Computed values

ordered BeZn1.5Cd0.5Se1.5S0.5Te [P1]; HSE06; E_f -0.74 eV atom⁻¹
AsCl2Br [P1]; M05; calculated smallest valence-to-conduction band gap at the same k-point 4.893 eV
Mo6Nb [R-3m]; r2SCAN+SOC; near-Fermi-level density of states (DOS, window half-width ≈ 0.2 eV) 0.487 states/eV per atom
InCu2CaS4 [I-42m]; r2SCAN+D3(BJ); near-Fermi-level density of states (DOS, window half-width ≈ 0.2 eV) 0.296 states/eV per atom
PdAlTe4 [C2/m], -2.4% biaxial strain in the (001) plane; r2SCAN (remark: without LO-TO splitting); highest-frequency Γ mode without LO–TO splitting 285 cm-1
LaZnGe [P6/mmm]; PBEsol; resistivity–mean free path product in the basal plane 16.67 10⁻¹⁶ Ω m²; ρλ along the c-axis 17.64 10⁻¹⁶ Ω m²; Poisson's ratio (Hill) 0.288; longitudinal sound speed in the polycrystalline material 4.050 km s⁻¹; transverse elastic wave velocity in the polycrystal 2.211 km s⁻¹; Debye temperature (elastic) 260.7 K
TiN [P-6m2], in the MoN lattice; AM05+SOC; calculated electronic band gap 0.00 eV [expt.: unstrained TiN (phase not stated): band gap = 0 eV (metallic, no gap)]
In3Ga2As2Bi3 [R3m], in the In3Ga2As2Sb3 lattice; HISS; calculated electronic band gap 0.00 eV